{"compound": "CrMoNa2S4", "space_group": "P2/m", "method": "r2SCAN meta-GGA", "crystal density [g/cm3]": 3.65, "atomization energy per atom [eV atom⁻¹]": 4.02}